Computed values

At the r2SCAN+rVV10 level, one yttrium atom on free-standing graphene with a six-atom hole (one ring) whose 6 rim atoms are replaced by oxygen (at the site where it adsorbs) shows a Bader charge of Y of 1.32 e and a shortest yttrium–oxygen distance of 2.75 Å.
According to HSE06 ΔSCF on r2SCAN+rVV10 geometries, an N atom (in ClH4HfN2; bonded to 2 H and Hf; one of 2 alike) of the adsorbed product of the step N-HfCl2(NH2)* + NH3 → N-HfCl(NH2)2* + HCl (earlier: HfCl4 binds at N-H and loses Cl as HCl, then NH3 replaces the grafted group's Cl with NH2, releasing HCl) on β-Si3N4 (0001) with surface densities of 6.0 nm⁻² for NH2 and 6.0 nm⁻² for NH (coverage 0.67 × 10¹⁴ cm⁻²) (remark: its lab check passed, but had no case like this; the product may have lower forms) has a N 1s binding energy (referenced to the vacuum level of the adsorbate-free surface, calibrated to one measured line) of 400.80 eV and a XPS chemical shift of N 1s from the substrate component of 0.36 eV.
At the r2SCAN+rVV10 level, the reaction Si-O + NH3 → Si-NH2 + H-O of one molecule with one Si-O bond in fluorosilicate glass (SiOF) with 7 atomic percent fluorine (model composition Si36F8O68) (at one 1.63 Å bond picked for a low transition state and for a low product, with the attacked Si bonded to 4 O, and the leaving O to 2 Si at an angle of 123° to the bond, at the transition state) (remark: the glass is a bond-switching model) shows a QTAIM charge of the attacked Si center of 3.22 e, a q_Bader(leaving O) of -1.56 e, a Bader charge on the N atom of the molecule of -1.53 e and a net Bader charge on the transferring H of 0.58 e.
At the DFT-r2SCAN level, substitutional Ag on the Al site in sapphire (Al2O3) (remark: the spin is unsure) shows an Ag local moment for q = 0 (PAW sphere) of 0.77 μ_B and an Ag local moment for q = -1 (PAW sphere) of 0.48 μ_B.